Simulation summary

| crystal | space group | case | functional | remark | result |
|---|---|---|---|---|---|
| InNb5Te3 | Cm | - | r²SCAN+rVV10 | - | volume 21.4 Å³/atom |
| ZrGe8Si3Se24 | P1 | (11-1) surface | r²SCAN+rVV10 | - | surface energy 0.53 J/m2 |
| NdYB2N4 | R32 | (10-11) surface | DFT (r2SCAN) | - | surface energy 1.51 J/m2 |
| BiCs3S4 | Pnma | - | r²SCAN+rVV10 | with most of the surface rearranged | mean surface energy of the equilibrium shape 0.25 J/m²; share of the equilibrium shape on its main form of face 21 %; flatness of the equilibrium shape 1.08; elongation of the equilibrium shape 1.1; sphericity of the equilibrium shape 0.95; formation energy of a 5 nm particle -0.908 eV per atom |
| Na16O24Si7 | P1 | (100) surface | DFT (r2SCAN) | - | surface energy 0.42 J/m2 |
| O18Si5Sr6Ti | C2 | - | G₀W₀@r²SCAN | - | theoretical band gap by G0W0 7.61 eV |
| ClKMn15S15 | R3m | - | hybrid DFT (HSE06) | - | magnetic moment 0.16 μB/atom |
| Nb2AlC MAX phase | P63/mmc | - | DFT (r2SCAN) | - | magnetic moment 0.00 μB/atom |